Simulation summary

gaseous InMe2(CH2Ph) (name: (benzyl)dimethylindium) was studied in ωB97M-V//ωB97X-D3(BJ) (remark: not checked against measurements), where its vertical IP equals 7.72 eV, its adiabatic IP equals 6.98 eV, its adiabatic electron affinity (AEA) equals 0.56 eV and its anion vertical electron detachment energy (VEDE) equals 1.25 eV.
Within r2SCAN-D4//ωB97X-D3(BJ), gaseous Al(SiH3)Cl2 (name: dichloro(silyl)aluminium) (remark: not checked against measurements) is found to have a vertical IP of 10.09 eV, an adiabatic IP of 9.27 eV, a vertical EA of 0.48 eV, an adiabatic electron affinity (AEA) of 1.35 eV and an anion vertical electron detachment energy (VEDE) of 2.27 eV.
gaseous InH3(py) (name: trihydrido(pyridine)indium) was studied in B2GP-PLYP-D3(BJ)//ωB97X-D3(BJ) (remark: not checked against measurements), where its vertical IP equals 9.14 eV, its ionization energy (adiabatic, cation in loosely held pieces) equals 7.38 eV, its vertical EA equals 0.05 eV, its adiabatic electron affinity (AEA) equals 0.48 eV and its anion vertical electron detachment energy (VEDE) equals 0.72 eV.
gaseous PtMe(cod) (name: (1,5-cyclooctadiene)(methyl)platinum) was studied in r2SCAN-D4//ωB97X-D3(BJ) (remark: not checked against measurements), where its vertical IP equals 6.27 eV, its adiabatic IP equals 5.92 eV, its vertical EA equals 0.44 eV, its adiabatic electron affinity (AEA) for forming the rearranged anion equals 1.10 eV and its VDE (rearranged anion) equals 2.05 eV.
Within B2GP-PLYP-D3(BJ)//ωB97X-D3(BJ), gaseous CrI3 (name: chromium triiodide) (remark: not checked against measurements; includes a large, rough spin-orbit shift; spin-contaminated) is found to have a vertical IP of 9.01 eV.
gaseous Ir(OAc)2 (name: bis(acetato)iridium) was studied in r2SCAN-D4//ωB97X-D3(BJ) (remark: not checked against measurements), where its vertical IP equals 7.91 eV, its adiabatic IP equals 7.72 eV, its vertical EA equals 1.03 eV, its adiabatic electron affinity (AEA) equals 1.11 eV and its anion vertical electron detachment energy (VEDE) equals 1.28 eV.
Within r2SCAN-D4//ωB97X-D3(BJ), gaseous SbH2(iPr) (name: dihydrido(isopropyl)antimony) (remark: not checked against measurements) is found to have a vertical IP of 8.66 eV and an adiabatic IP of 8.24 eV.
Within ωB97M-V//ωB97X-D3(BJ), gaseous BH2(iPr) (name: isopropylborane) is found to have a vertical IP of 10.72 eV and an adiabatic IP of 9.51 eV.
Within CCSD(T)//ωB97X-D3(BJ), gaseous Re(OH)4 (name: tetrahydroxorhenium) (remark: not checked against measurements) is found to have a vertical IP of 8.48 eV, an adiabatic IP of 7.29 eV and a vertical EA of 1.06 eV.
gaseous CrO2Cl (name: chlorodioxochromium) was studied in B2GP-PLYP-D3(BJ)//ωB97X-D3(BJ) (remark: not checked against measurements; the double hybrid and the other functionals disagree; spin-contaminated), where its vertical IP equals 7.22 eV, its adiabatic IP equals 7.13 eV, its vertical EA equals 4.50 eV and its adiabatic electron affinity (AEA) equals 4.98 eV.
Within CCSD(T)//ωB97X-D3(BJ), gaseous HfCl(OMe)2 (name: chlorodimethoxohafnium) (remark: not checked against measurements) is found to have a vertical IP of 6.75 eV, an adiabatic IP of 6.52 eV, a vertical EA of 0.69 eV, an adiabatic electron affinity (AEA) of 0.75 eV and an anion vertical electron detachment energy (VEDE) of 0.80 eV.
gaseous InMe2(OH) (name: hydroxodimethylindium) was studied in r2SCAN-D4//ωB97X-D3(BJ) (remark: not checked against measurements), where its vertical IP equals 9.17 eV, its adiabatic IP equals 8.40 eV, its adiabatic electron affinity (AEA) equals 0.52 eV and its anion vertical electron detachment energy (VEDE) equals 1.24 eV.